First-principles data

[GFN1-xTB (tight binding)] Sn2Ge3 [R3m]: atomic volume = 27.5 Å³ per atom
[PBEsol] La2Pt2O3N [Fmmm]: density of electronic states g(E) within roughly 0.2 eV on either side of the Fermi level = 0.301 states/eV per atom, VRH shear modulus G = 55.07 GPa, Hill Young's modulus E_H = 148.3 GPa, Poisson's ratio (Hill) = 0.346, polycrystalline longitudinal elastic wave velocity v_l = 4.684 km/s, polycrystalline shear wave velocity = 2.271 km/s
[MS-PBEl] LiAlTe2O8 [C2/m]: atomic volume = 13.8 Å³ per atom
[r²SCAN] monoclinic LaLuSbBi [Cm, No. 8]: cell parameter a = 7.821 angstrom, cell parameter along the b axis = 4.514 angstrom, length of lattice vector c = 7.787 angstrom, calculated density = 8.262 g/cm3, average nearest-neighbor distance ⟨d_NN⟩ = 3.139 angstrom, avg. distance from Lu to its 6 NNs = 3.109 angstrom